{"formula": "tausonite (SrTiO₃)", "case": "vanadium substitutional on Ti", "xc": "r²SCAN with HSE06 band edges", "remark": "this method missed its lab check on levels", "zero-phonon energy for hole capture at a centre of charge 0 [eV]": 2.24, "E_rel (h⁺ capture at q = 0) [eV]": 0.81, "⟨ħω⟩ (h⁺ capture, initial q = 0) [meV]": 84, "Huang–Rhys factor S (lower bound, hole capture, q = 0)": 9.6, "classical barrier for nonradiative hole capture in charge state 0 [eV]": 0.64, "photoluminescence linewidth at 300 K for recombination of a valence-band hole with the defect in charge state 0 [eV]": 0.64}
{"formula": "Zn₄SeS₃", "sg": "P-43m, #215", "case": "Hf substitutional on Zn, an ordered alloy", "xc": "HSE06", "zero-phonon energy for hole capture at a centre of charge +1 [eV]": 2.01, "E_rel (h⁺ capture at q = +1) [eV]": 0.38, "⟨ħω⟩ (h⁺ capture, initial q = +1) [meV]": 35, "Huang–Rhys factor S (lower bound, hole capture, q = +1)": 11.0, "classical barrier for nonradiative hole capture in charge state +1 [eV]": 1.73, "vertical emission energy for radiative hole capture by the +1 state [eV]": 1.63}